{"formula": "SrPtPoO6", "sg": "#149", "xc": "DFT-LDA", "calculated widest gap near the Fermi level [eV]": 0.905, "calculated gap between filled and empty levels [eV]": 0.905}